Simulation summary

Within ωB97M-V//ωB97X-D3(BJ), GeF3(NH2)⁺ → GeF2(NH2)⁺ + F (gas phase) (remark: not checked against measurements) is found to have an energy change on dissociation at 0 K of 3.02 eV.

Within ωB97M-V//ωB97X-D3(BJ), the gas-phase dissociation AsHMe⁻ → AsMe + H⁻ (remark: not checked against measurements) is found to have an energy change on dissociation at 0 K of 3.01 eV.

the gas-phase dissociation Mo(OMe)4⁺ → Mo(OMe)3⁺ + OCH3 was studied in ωB97M-V//ωB97X-D3(BJ) (remark: not checked against measurements; a ground state's spin is unsure), where its energy change on dissociation at 0 K equals 3.34 eV.

Within ωB97M-V//ωB97X-D3(BJ), RuOBr2⁺ → RuBr2⁺ + O (gas phase) (remark: not checked against measurements; a ground state's spin is unsure) is found to have an energy change on dissociation at 0 K of 3.89 eV.

Within ωB97M-V//ωB97X-D3(BJ), the gas-phase fragmentation of BeBr2⁺ to Br⁺ and neutral BeBr (remark: not checked against measurements) is found to have an energy change on dissociation at 0 K of 5.52 eV.

Within ωB97M-V//ωB97X-D3(BJ), the gas-phase dissociation RuCpEt(CO)2⁺ → RuEt(CO)2⁺ + Cp (remark: not checked against measurements) is found to have an energy change on dissociation at 0 K of 3.12 eV.

YH2⁺ → YH⁺ + H (gas phase) was studied in ωB97M-V//ωB97X-D3(BJ) (remark: not checked against measurements), where its energy change on dissociation at 0 K equals 2.78 eV.

SbHCl2⁻(g) → SbHCl⁻(g) + Cl(g) was studied in ωB97M-V//ωB97X-D3(BJ) (remark: not checked against measurements), where its energy change on dissociation at 0 K equals 3.46 eV.

the gas-phase dissociation H2O2⁻ (rearranged) → HO2⁻ + H (parent molecule: hydrogen peroxide) was studied in ωB97M-V//ωB97X-D3(BJ) (remark: not checked against measurements), where its energy change on dissociation at 0 K equals 3.80 eV.

the gas-phase dissociation InH3(CO)⁺ (in loosely held pieces) → InH3⁺ (as loosely held pieces) + CO was studied in ωB97M-V//ωB97X-D3(BJ) (remark: not checked against measurements), where its energy change on dissociation at 0 K equals 0.52 eV.

Within ωB97M-V//ωB97X-D3(BJ), the gas-phase dissociation SiH2(NsBu2)⁺ → SiH2 + NsBu2⁺ (rearranged) (remark: not checked against measurements) is found to have an energy change on dissociation at 0 K of 1.42 eV.

Within ωB97M-V//ωB97X-D3(BJ), the gas-phase dissociation TeH(vinyl)⁻ → TeH + C2H3⁻ (remark: not checked against measurements; the ion is at best metastable) is found to have an energy change on dissociation at 0 K of 1.53 eV.

the gas-phase dissociation Sn(OEt)⁻ → Sn + OEt⁻ was studied in ωB97M-V//ωB97X-D3(BJ) (remark: not checked against measurements; an atom's spin-orbit lowering may be too small), where its energy change on dissociation at 0 K equals 2.44 eV.

the gas-phase dissociation CHF2CF2CH2F⁻ (in loosely held pieces) → CHF2CF2 + CH2F⁻ (parent molecule: 1,1,2,2,3-pentafluoropropane) was studied in ωB97M-V//ωB97X-D3(BJ) (remark: not checked against measurements; the ion is at best metastable), where its energy change on dissociation at 0 K equals 3.82 eV.

the gas-phase dissociation Ru(chd)⁺ → Ru⁺ + chd (chd: 1,3-cyclohexadiene) was studied in ωB97M-V//ωB97X-D3(BJ) (remark: not checked against measurements; unsure, as CCSD(T) disagrees; an atom's spin-orbit lowering may be too small), where its energy change on dissociation at 0 K equals 3.08 eV.

Within ωB97M-V//ωB97X-D3(BJ), the gas-phase dissociation 2-C5F8⁺ → C2F5 + CF3CC⁺ (rearranged) (parent molecule: octafluoro-2-pentyne) (remark: not checked against measurements) is found to have an energy change on dissociation at 0 K of 3.47 eV.